Within PET-OMAD-S+D3(BJ) (machine-learned potential), HgInLaS3 (Cmcm, #63) (uniaxial strain ∥ [100]: -1%) is found to have a volume per atom of 25 Å³ per atom.